[GGA-PBEsol] Ba2Sr2Cu (space group P4/mmm), neutral Ba vacancy (12-fold site), 30-atom cell, from the pure elements: formation energy = 0.82 eV
[r²SCAN] LaAg2Sn2 (space group I4/mmm), neutral Sn vacancy, 25-atom cell, from the pure elements: formation energy = 1.26 eV
[BLYP] orthorhombic BiPd2Ba5 (space group Fmmm, #69), neutral interstitial Pd (Pd_i), relative to the pure elements, supercell of 32 atoms (remark: doubtful: it includes the strain energy of another functional's geometry): formation energy = -0.01 eV
[r²SCAN+SOC] monoclinic La6As2SeS3 (space group C2/m, #12), neutral S vacancy defect (Vac_S) (site 1 of 2), relative to the pure elements, supercell of 36 atoms (remark: doubtful: it includes the strain energy of another functional's geometry): formation energy = 5.40 eV
[HSE06+D3(BJ)] Pt4S4Se3Te (space group Pm), neutral S vacancy (site 3 of 4), 24-atom cell, from the pure elements (remark: doubtful: it includes the strain energy of another functional's geometry): formation energy = 2.63 eV
[GGA-PBEsol] Mn2Ni3Ge (space group R-3m), neutral O interstitial, 24-atom cell, from the pure elements: formation energy = -0.88 eV
[HSE] orthorhombic VMo3S4Te4 (space group Imm2, #44), neutral S vacancy defect (Va_S) (next to 2 Mo and 1 V), relative to the pure elements, supercell of 24 atoms (remark: doubtful: it includes the strain energy of another functional's geometry): formation energy = 2.60 eV
[r²SCAN+SOC] monoclinic Au2Ca3Sr4 (space group C2/m, #12), neutral Sr vacancy defect (Vac_Sr) (15-fold site), relative to the pure elements, supercell of 27 atoms (remark: doubtful: it includes the strain energy of another functional's geometry): formation energy = 1.16 eV
[r²SCAN+SOC] La2Rh4Ge3Si (space group P-4m2), neutral Ge-on-Rh antisite (site 1 of 3), 40-atom cell, from the pure elements (remark: doubtful: it includes the strain energy of another functional's geometry): formation energy = 1.68 eV
[GGA-PBEsol] tetragonal Co8Nb2TaTi (space group P-4m2, #115), neutral Nb on the Co site (Nb_Co) (site 2 of 2), relative to the pure elements, supercell of 24 atoms: formation energy = 0.79 eV
[mBEEF] tetragonal Pt9FeCr2 (space group P4/mmm, #123), neutral Pt on the Fe site (Pt_Fe), relative to the pure elements, supercell of 48 atoms (remark: doubtful: it includes the strain energy of another functional's geometry): formation energy = 1.52 eV
[GGA-PBEsol] tetragonal AlNbHf2 (space group P4/mmm, #123), neutral Nb on the Al site (Nb_Al), relative to the pure elements, supercell of 32 atoms: formation energy = 1.57 eV